| Crystal | Space group | Functional | Result |
|---|---|---|---|
| BaSrMgAg | Amm2 | r2SCAN | ρλ figure of merit along the worst transport axis 33.4 ×10⁻¹⁶ Ω m²; transport spin polarization -16 % |
| SrNi<sub>5</sub>B<sub>2</sub> | Immm, orthorhombic | r2SCAN | ρλ figure of merit along the worst transport axis 23.0 ×10⁻¹⁶ Ω m² |
| ScAg<sub>3</sub>Zn<sub>8</sub> | P3m1, trigonal | r2SCAN | ρλ figure of merit along the worst transport axis 20.5 ×10⁻¹⁶ Ω m² |
| YPt<sub>3</sub>Ga<sub>6</sub> | P2<sub>1</sub>/m, monoclinic | r2SCAN | ρλ figure of merit along the worst transport axis 44.8 ×10⁻¹⁶ Ω m² |
| MgRuZn<sub>2</sub> | P4/mmm, tetragonal | r2SCAN | ρλ figure of merit along the worst transport axis 16.1 ×10⁻¹⁶ Ω m²; transport spin polarization 13 % |
| Sr2MgRh4Ga3 | P-4m2 | r2SCAN | ρλ figure of merit along the worst transport axis 38.7 ×10⁻¹⁶ Ω m² |
| ordered SrPd<sub>2</sub>Sn<sub>1.5</sub>Ge<sub>0.5</sub> | P-4m2, tetragonal | r2SCAN | ρλ figure of merit along the worst transport axis 37.9 ×10⁻¹⁶ Ω m² |
| Pd<sub>8</sub>CuSi<sub>2</sub> | C2/m, monoclinic | r2SCAN | ρλ figure of merit along the worst transport axis 15.9 ×10⁻¹⁶ Ω m² |